NiRuIr₂La₂ (C2/m)
functional: SevenNet-l3i5 (machine-learned potential)
transverse speed of sound in a polycrystal: 1.586 km/s
elastic Debye temperature: 201.2 K

V2Pd3 (I4/mmm), Pt substituting for Pd (next to 4 Pd and 8 V), 1 in 15
functional: GGA-PBEsol
substitution energy: -0.8 eV

CdSiAs₂ (P-4m2)
functional: r2SCAN+SOC
density of states within about 0.4 eV of the Fermi level: 0.111 states/eV per atom

Al₃Ru₄W (I4/mmm), (100) face, 8.5 Å film
functional: r2SCAN+SOC
work function: 4.9 eV

SnCs₂Cl₆ (P-3m1), (10-10) face, 6.2 Å film
functional: HSE06 hybrid DFT
mean distance to the nearest neighbour: 2.690 Å
distance between the film's outermost nuclei: 3.683 Å
shortest distance between two atoms: 2.424 Å

quadruple perovskite Cu₃Mn₄CeO₁₂, substitutional Li on the Cu site, 1 in 6
functional: r2SCAN meta-GGA
density of states within about 0.4 eV of the Fermi level: 0.400 states/eV per atom
spin polarisation near the Fermi level: 1.90 %
net spin moment of the cell: 30.44 μB
largest spin moment on one atom: 3.071 μB

chalcopyrite SnZnP₂
functional: HSE06+SOC
calculated widest gap near the Fermi level: 1.763 eV
calculated gap between filled and empty levels: 1.763 eV
experiment: band gap 1.66 eV (chalcopyrite, at Γ)

Cs2Ga2As2O, (110) film, about 8 Å thick (on the ordered crystal's own axes)
functional: TASK
electron affinity: 0.4 eV

Co₂RhRb₂S₄ (Fmmm), (110) face, 4.9 Å film
functional: DFT-LDA
net magnetic moment: 0.6 μB per atom

HfTa4C5 (I4/m)
functional: GGA-PBEsol
density of states within about 0.2 eV of the Fermi level: 0.287 states/eV per atom

HfSeTe (F-43m), (110) face, 11.0 Å film
functional: HSE06 hybrid DFT
ionization potential: 5.6 eV

BaTiO3 (C2/m), (001) surface, 6.0 Å film
functional: GAM
calculated smallest direct gap: 3.616 eV
experiment: bulk BaTiO3 (tetragonal, P4mm): smallest direct gap 3.13 eV (single crystal, 298 K, from k^2 extrapolation, optical absorption edge)

ordered Cd₀.₂₅Hg₀.₂₅Zn₀.₅Te (P-4m2)
functional: PET-OMAD-S (machine-learned potential)
formation energy: -0.3 eV per atom

Ba2MgF6 (P-3m1), (10-10) surface, 9.9 Å film
functional: SevenNet-0 (machine-learned potential)
surface energy: 0.6 J/m²

Al₄CoRuSc₃ (P-6)
functional: r2SCAN meta-GGA
formation energy: -0.6 eV per atom

RbCs₂AsF₆ (Fm-3m), (110) face, 13.3 Å film
functional: HSE06 hybrid DFT
ionization potential: 6.1 eV